Simulation summary

Task: estimate the GGA-PBEsol result for TiSiC2 in No. 160.
Answer: reciprocal of the direction-averaged inverse hole effective mass 1.396 m_0, Hill shear modulus 63.99 GPa, Hill Young's modulus EH 172.6 GPa, second-order elastic constant C11 349.3 GPa and second-order elastic constant C12 113.6 GPa